{"formula": "InCl3 adsorbed on fluorinated bixbyite In2O3(111), with 10.1 F per nm²", "case": "coverage 0.56 per nm², intact", "xc": "r2SCAN+rVV10", "remark": "one of several forms of this termination; a bond of the surface opens", "shortest bond from adsorbate Cl to surface In [Å]": 2.55, "shortest bond from adsorbate In to surface F [Å]": 2.06, "largest change in In-Cl bond length on adsorption [Å]": 0.159}